α-cristobalite SiO2(101) with 4.9 single silanols per nm², band of the Si-O stretch of OH bonded to Si (mixed with the bend of OH bonded to Si; motion of the slab's own bonds; 5 modes per cell) at the reacting site before the step O-H* + HfCl4 → O-HfCl3* + HCl, 1.6 nm² cell by DFT (PBEsol) => avg. bond length (stretching bonds) 1.641 Å
β-Si3N4(0001) covered with NH2 (6.0 nm⁻²) and NH (6.0 nm⁻²), band of the antisymmetric N-H stretch of weakly hydrogen-bonded NH2 bonded to Si (7 modes per cell) at the reacting site before the step N-H* + MoCl5 → N-MoCl4* + HCl, cell area 1.5 nm² by DFT (PBEsol) => avg. bond length (stretching bonds) 1.023 Å
hydroxyl-covered (0001) face of alpha-Al2O3 with 15.3 bridged OH groups/nm², band of the O-H stretch of OH bonded to two Al (5 modes per cell) at the reacting site after the step O-H* + HfI4 → O-HfI3* + HI, cell area 1.4 nm² by rev-vdW-DF2 (remark: the product may have lower forms) => avg. bond length (stretching bonds) 0.974 Å
clean Si(100)-p(2×2) with buckled dimers, band of the symmetric Si-C stretch of CH3 bonded to Si (one mode per cell) at the reacting site after the step SiMe3Cl → SiMe3* + Cl*, cell area 1.2 nm² by r²SCAN+rVV10 (remark: the product may have lower forms) => avg. bond length (stretching bonds) 1.872 Å, interatomic force constant along the bond axis, from the Cartesian Hessian 14.1 eV/Å², relative weight of the specified vibration in the band 80 %
OH-covered monoclinic HfO2(-111) (2.3 terminal OH nm⁻², 2.3 bridging OH nm⁻²), band of the Si-N stretch of N bonded to two C, Hf and Si (mixed with the skeletal bend at N bonded to two C, Hf and Si; symmetric Si-C stretch of CH3 bonded to Si; one mode per cell) at the reacting site after the step O-H* + SiMe2(NMe2)2 → O-SiMe2(NMe2)* + HNMe2, cell area 1.3 nm² by r²SCAN+rVV10 (remark: the product may have lower forms) => avg. bond length (stretching bonds) 1.818 Å, interatomic force constant along the bond axis, from the Cartesian Hessian 11.8 eV/Å², relative weight of the specified vibration in the band 30 %
NH2/H-terminated AlN(10-10) (one NH2 on each surface Al, one H on each surface N), band of the Al-N stretch of NH2 bonded to Al (mixed with the rock of NH2 bonded to Al; motion of the slab's own bonds; the higher in wavenumber of 2 such; one mode per cell) at the reacting site before the step N-H* + Hf(NMe2)4 → N-Hf(NMe2)3* + HNMe2, cell area 0.9 nm² by r²SCAN+rVV10 => avg. bond length (stretching bonds) 1.829 Å, interatomic force constant along the bond axis, from the Cartesian Hessian 15.4 eV/Å², relative weight of the specified vibration in the band 35 %